Calculated properties

With r²SCAN, we obtain for TaMoCo4 (F-43m) a permittivity at 633 nm (ε1) of -0.14 and a permittivity at 633 nm (ε2) of 29. Calculations on intermetallic Y3Ir (Pnma, No. 62) with r²SCAN yield a permittivity at 633 nm (ε1) of -1.7 and a permittivity at 633 nm (ε2) of 16. Calculations on the copper arsenide Cu4As (I4/m, No. 87) with r²SCAN yield a permittivity at 633 nm (ε1) of -9.4 and a permittivity at 633 nm (ε2) of 21. With r²SCAN, we obtain for ordered Mg0.625Zn0.375 (I4/mmm, No. 139) a permittivity at 633 nm (ε1) of -35 and a permittivity at 633 nm (ε2) of 17. With r²SCAN, we obtain for intermetallic Ca5Ga2Al3Sn (P-6m2, No. 187) a permittivity at 633 nm (ε1) of -0.45 and a permittivity at 633 nm (ε2) of 20. With r²SCAN, we obtain for SrHf2Pt2 (I4/mmm) a permittivity at 633 nm (ε1) of -0.35 and a permittivity at 633 nm (ε2) of 10. With r²SCAN, we obtain for intermetallic Mg4TiRh5 (P4/mmm, No. 123) a permittivity at 633 nm (ε1) of -3.0 and a permittivity at 633 nm (ε2) of 14. Calculations on the calcium lead arsenide CaPb2As2 (R-3m, No. 166) with r²SCAN+rVV10 yield a permittivity at 633 nm (ε1) of 19 and a permittivity at 633 nm (ε2) of 8.4. Calculations on the strontium chromium nitride Sr3CrN3 (P6_3/m, No. 176) with r²SCAN yield a permittivity at 633 nm (ε1) of 7.1 and a permittivity at 633 nm (ε2) of 3.5. With r²SCAN, we obtain for the platinum arsenide Pt3As2 (C2/c, No. 15) a permittivity at 633 nm (ε1) of -4.5 and a permittivity at 633 nm (ε2) of 22. With r²SCAN, we obtain for intermetallic LaAg2Zn2 (I4/mmm, No. 139) a permittivity at 633 nm (ε1) of -9.5 and a permittivity at 633 nm (ε2) of 12. With r²SCAN+U, we obtain for the strontium chromium vanadium oxide Sr3CrV2O9 (P-3m1, No. 164) a permittivity at 633 nm (ε1) of 7.8 and a permittivity at 633 nm (ε2) of 0.14. Calculations on Co2RhAl3 (P4/mmm) with r²SCAN yield a permittivity at 633 nm (ε1) of 0.71 and a permittivity at 633 nm (ε2) of 16. Calculations on intermetallic HfPdAg (Cmcm, No. 63) with r²SCAN yield a permittivity at 633 nm (ε1) of 10 and a permittivity at 633 nm (ε2) of 13. With r²SCAN, we obtain for Y3PN5 (I4/mcm, No. 140) a permittivity at 633 nm (ε1) of 3.5 and a permittivity at 633 nm (ε2) of 0.95. With r²SCAN, we obtain for intermetallic Y3AgAu2In3 (P-62m, No. 189) a permittivity at 633 nm (ε1) of -2.0 and a permittivity at 633 nm (ε2) of 24. Calculations on Ho3Ni6Al2 (Im-3m) with r²SCAN yield a permittivity at 633 nm (ε1) of -13 and a permittivity at 633 nm (ε2) of 35. Calculations on intermetallic TiNb3Al4 (Pmn2_1, No. 31) with r²SCAN yield a permittivity at 633 nm (ε1) of 5.1 and a permittivity at 633 nm (ε2) of 25. With r²SCAN, we obtain for Pt9Si2Sb (P4/mmm, No. 123) a permittivity at 633 nm (ε1) of 33 and a permittivity at 633 nm (ε2) of 28. With r²SCAN, we obtain for Sc3Ni7Zn2 (R-3m) a permittivity at 633 nm (ε1) of -12 and a permittivity at 633 nm (ε2) of 18. Calculations on intermetallic CrRh5Cu2 (I4/mmm, No. 139) with r²SCAN yield a permittivity at 633 nm (ε1) of -21 and a permittivity at 633 nm (ε2) of 33. Calculations on intermetallic Hf2NbRh5 (Pbam, No. 55) with r²SCAN yield a permittivity at 633 nm (ε1) of 6.3 and a permittivity at 633 nm (ε2) of 24. Calculations on MnFe4SiB2 (I4/mcm, No. 140) with r²SCAN yield a permittivity at 633 nm (ε1) of -1.7 and a permittivity at 633 nm (ε2) of 22. Calculations on intermetallic Sc5ZrRu4 (P4/mmm, No. 123) with r²SCAN yield a permittivity at 633 nm (ε1) of 3.4 and a permittivity at 633 nm (ε2) of 13.